Simulation summary

At the Tersoff (force field) level, monoclinic ordered Ge₀.₂₅Si₀.₇₅ (Cm, monoclinic) (-2% biaxial strain in the (001) plane) shows a strain-induced change in total energy of 11.03 meV per atom and an average of the two in-plane principal stresses (tension taken as positive) of -4.377 GPa.
At the PET-MAD-S 1.6 (machine-learned potential) level, Mg5Hg3 (P63/mcm) (+1.5% shear strain between [1-100] and [11-20]) shows a strain-induced change in total energy of 0.433 meV per atom and a shearing stress (τ) of 0.409 GPa.